| Formula | System | Functional | Remark | log10 of the effective defect diffusivity in cm²/s at 100 °C, Fermi level at the conduction band minimum, including trapping at charge -1 | log10 of the effective defect diffusivity in cm²/s at 200 °C, Fermi level at the conduction band minimum, including trapping at charge -1 | log10 of the effective defect diffusivity in cm²/s at 300 °C, Fermi level at the conduction band minimum, including trapping at charge -1 | log10 of the effective defect diffusivity in cm²/s at 400 °C, Fermi level at the conduction band minimum, including trapping at charge -1 |
|---|---|---|---|---|---|---|---|
| H_i in amorphous InGaZnO4 generated with a cooling rate of 270 K/ps | number of atoms: 168, sample index: 4 | HSE06 (relaxed in HSE06) + transition-state theory with r²SCAN prefactors | a learned potential made the glass; the activation energy is too high, to judge by measurements; the highest saddle's energy is only estimated | -20.8 | -16.8 | -14.2 | -12.3 |